First-principles data

GaTi7F24 (P-1); r²SCAN+U; K0 19 GPa
IrPrI (P-3m1); r²SCAN+rVV10; K0 42 GPa